| formula | case | method | remark | energy of the crystal that it was cut from relative to the bulk monoclinic (P21/c) phase [meV per cation] |
|---|---|---|---|---|
| isolated HfO₂(011) slab of 5 cation layers cleaved from the bulk polar orthorhombic Pmn21 phase | indexed on a 3.4 × 5.1 × 3.8 Å cell, with 2 × (O replaced by 2 F) on each face per 43 Å² cell, faces named by its polarization as cut | PBEsol on r2SCAN+rVV10 geometries | not checked against measurements | 115.1 |
| freestanding (001)-oriented ZrO₂ thin film 3 cation layers thick, cut from the ferroelectric orthorhombic Pca2_1 phase | c as the polar axis, unpassivated | one-shot HSE06 on r2SCAN+rVV10 orbitals and geometries | not checked against measurements | 62.4 |